First-principles data

compound	space group	theory	result
C$_{20}$H$_{26}$FNO$_2$	P1, No. 1	r²SCAN+rVV10	formation energy from the elements -0.2 eV/atom
RbLiTiS$_3$	C2/c, No. 15	DFT-r2SCAN	Ti–S nearest-neighbor distance 2.20 Å; Li–S nearest-neighbor distance 2.47 Å; Rb–S nearest-neighbor distance 3.32 Å